First-principles data

| crystal | space group | system | theory | remark | result |
|---|---|---|---|---|---|
| HfTe2 | P-3m1 | Ta substituting for Hf, under -2.4% of biaxial strain in the (0001) plane, 25% Ta | LDA (VWN) | - | DOS within ~0.4 eV of EF 0.402 states/eV per atom |
| MgCd4O5 | I4/mmm | - | PBEsol | - | DOS within ~0.2 eV of EF 0.166 states/eV per atom; GH 54.36 GPa; E_Hill 145.1 GPa; c11 222.1 GPa; c12 108.1 GPa; c13 108.7 GPa |
| tetragonal Mg4YPt5 | P4/mmm, no. 123 | point defect V(Pt) (q = 0) (site 1 of 3), 40-atom cell, from the pure elements | rVV10 | doubtful: it includes the strain energy of another functional's geometry | E_f 1.87 eV |
| orthorhombic Pd5CuGa6 | Cmmm, no. 65 | - | r2SCAN | - | E_form -0.47 eV/atom |